DFT results

formula, space group, system, theory, remark, result
Cd5PbSe2S3Te, "Cm, No. 8", -, DFT-PBE, -, cell volume per atom 31 A^3/atom
Ga2NAs, "R3m, No. 160", "S on the As site, 1 out of 7", DFT-PBEsol, -, density of states within about 0.4 eV of the Fermi energy 0.116 states/eV per atom
(010)-oriented TiSi2-type TiGe2 surface, -, film 8.5 angstroms in thickness, DFT-r2SCAN, -, density of states within about 0.2 eV of the Fermi energy 0.483 states/eV per atom
GeCu2O4, I-42m, -, MACE-MPA-0 (machine-learned potential), -, cell volume per atom 13 A^3/atom
SnPbCs2Cl6, "P4/mmm, No. 123", -, PET-OMAD-S (machine-learned potential), -, ΔEf -1.5 eV per atom
(11-20)-oriented ZnCdSe2 surface, "R3m, No. 160", film 4.1 angstroms in thickness, DFT-PBEsol, -, conduction band minimum below the vacuum level 3.7 eV
(11-20)-oriented Na3ClI2 surface, "P-3m1, No. 164", film 8.8 angstroms in thickness, BLYP, -, conduction band minimum below the vacuum level 1.8 eV
ReSTe, F-43m, "(001) surface, 5.1 Å film", SCAN, doubtful: it includes the strain energy of another functional's geometry, E_surf 0.6 J m-2